Simulation summary

With BEEF-vdW, we obtain for lanthana (La$_2$O$_3$) in R$\bar{3}$, #148 a ΔE relative to P$\bar{3}$m1 of 76.08 meV per atom. Calculations on ScAgTe2 in R3m with RPA@r2SCAN yield a ΔE relative to P$\bar{3}$m1 of 2.08 meV per atom.